Simulation summary

clean, distorted cubic TaN(100) surface, S atom (bonded to H and C, and to Ta of the surface) of intact adsorbed EtSH, areal coverage of 0.65 per square nanometer by r2SCAN+rVV10 (remark: the thin slab distorts; the surface is metastable, as it has a lower form) → r(S-H) 1.36 Å, r(S-C) 1.83 Å, S–Ta bond length to the surface 2.62 Å, height h above the top non-H atom of the adsorbate-free slab 2.0 Å